Computed values

1. orthorhombic TaRuSi [Pnma], (010) surface plane, film thickness 7.7 Å: r2SCAN+SOC (remark: doubtful: it includes the strain energy of another functional's geometry) surface energy γ 3.03 J/m2
2. V2SnO6 [P-31m], (11-20) surface, 4.9 Å film: DFT-PBEsol surface energy γ 0.63 J/m2
3. Rh2AsSb [P21/c], (001) surface, 14.4 Å film: PET-OMat-S (machine-learned potential) surface energy γ 1.21 J/m2
4. tetragonal VPt₄ [I4/m], (110) surface plane, film thickness 4.3 Å: DFT-HSE06 (remark: doubtful: it includes the strain energy of another functional's geometry) surface energy γ 2.35 J/m2
5. monoclinic NbVO₅ [P2₁/m], (010) surface plane, film thickness 7.4 Å: DFT-PBEsol surface energy γ 0.54 J/m2
6. orthorhombic ordered Sn₀.₅Ge₀.₅S₀.₅Se₀.₅ [Pmmn], (100) surface plane, film thickness 9.9 Å: SG4 (remark: doubtful: it includes the strain energy of another functional's geometry) surface energy γ 0.46 J/m2
7. pyrite-type platinic oxide, (001) surface plane, film thickness 12.3 Å: DFT-PBEsol surface energy γ 1.56 J/m2
8. tetragonal SrMgPd₂Ga [I4̄m2], (100) surface plane, film thickness 4.2 Å: DFT-r2SCAN surface energy γ 0.89 J/m2
9. orthorhombic NaCaClBr₂ [Cmcm], (100) surface plane, film thickness 6.2 Å: WC (remark: doubtful: it includes the strain energy of another functional's geometry) surface energy γ 0.36 J/m2
10. tetragonal Au₂SiTe₄ [I4̄2m], (101) surface plane, film thickness 10.4 Å: DFT-HSE06 (remark: doubtful: it includes the strain energy of another functional's geometry) surface energy γ 0.17 J/m2
11. tetragonal MgIn₂Po₄ [I4̄2m], (101) surface plane, film thickness 11.4 Å: PET-MAD-S 1.6 (machine-learned potential) surface energy γ 0.33 J/m2
12. orthorhombic RhGe (rhodium monogermanide) [Pnma], (001) surface plane, film thickness 6.5 Å: DFT-r2SCAN surface energy γ 1.64 J/m2
13. MnP-type IrSi [Pnma], (010) surface, 4.9 Å film: SevenNet-l3i5 (machine-learned potential) surface energy γ 1.64 J/m2
14. tetragonal BaPtIn₃ [P4/nmm], (100) surface plane, film thickness 7.2 Å: MACE-MPA-0 (machine-learned potential) surface energy γ 0.59 J/m2
15. rhombohedral LaFeO₃ (lanthanum iron oxide) [R3̄c], (112̄0) surface plane, film thickness 5.4 Å: PET-OMat-S (machine-learned potential) surface energy γ 0.78 J/m2
16. tetragonal LaNiAs₂ [P4/nmm], (100) surface plane, film thickness 7.9 Å: HSE12 (remark: doubtful: it includes the strain energy of another functional's geometry) surface energy γ 0.84 J/m2
17. tetragonal CaCu₂P₂ [P4/nmm], (100) surface plane, film thickness 7.9 Å: DFT-PBEsol surface energy γ 1.00 J/m2
18. monoclinic ordered GeS₀.₅Te₀.₅ [P2₁/m], (110) surface plane, film thickness 9.9 Å: DFT-PBEsol surface energy γ 0.38 J/m2
19. orthorhombic CoGa₂ [Cmcm], (001) surface plane, film thickness 12.1 Å: HISS (remark: doubtful: it includes the strain energy of another functional's geometry) surface energy γ 1.48 J/m2
20. cubic Ba₂OsH₆ [Fm3̄m], (111) surface plane, film thickness 13.8 Å: vdW-DF2 surface energy γ 0.52 J/m2
21. tetragonal LiBaBi [P4/nmm], (100) surface plane, film thickness 14.9 Å: PET-OMAD-S (machine-learned potential) surface energy γ 0.58 J/m2
22. monoclinic Ca₂RhF₈ [C2/m], (001) surface plane, film thickness 8.5 Å: DFT-HSE06 surface energy γ 0.41 J/m2
23. CuGeP2 [I-42d], (110) surface, 3.7 Å film: r2SCAN+D3(BJ) surface energy γ 1.02 J/m2
24. tetragonal Pu₂Pd₂In [P4/mbm], (101) surface plane, film thickness 5.2 Å: DFT (LDA) (remark: not the ground state; doubtful: it includes the strain energy of another functional's geometry) surface energy γ 1.38 J/m2
25. cubic RuCoGaGe [F4̄3m], (110) surface plane, film thickness 10.4 Å: DFT-HSE06 (remark: doubtful: it includes the strain energy of another functional's geometry) surface energy γ 1.31 J/m2
26. monoclinic Cu₂GeO₃ [Cc], (010) surface plane, film thickness 15.9 Å: HISS (remark: doubtful: it includes the strain energy of another functional's geometry) surface energy γ 1.10 J/m2
27. tetragonal CaRh₂GeP [I4mm], (100) surface plane, film thickness 6.0 Å: rVV10 (remark: doubtful: it includes the strain energy of another functional's geometry) surface energy γ 1.36 J/m2
28. tetragonal TbNiSb₂ [P4/nmm], (100) surface plane, film thickness 4.3 Å: MACE-MPA-0 (machine-learned potential) surface energy γ 0.69 J/m2
29. tetragonal SrIr₂Si₂ [I4/mmm], (100) surface plane, film thickness 8.2 Å: DFT-PBEsol surface energy γ 1.78 J/m2
30. tetragonal Ag₂Al [P4/nmm], (001) surface plane, film thickness 12.0 Å: DFT-HSE06 (remark: doubtful: it includes the strain energy of another functional's geometry) surface energy γ 1.25 J/m2
31. Rh5Cu [C2/m], (010) surface, 5.6 Å film: DFT-PBEsol surface energy γ 2.63 J/m2
32. β-bismuth iron oxide, (100) surface plane, film thickness 11.1 Å: DFT-PBEsol (remark: not the ground state; doubtful) surface energy γ 0.65 J/m2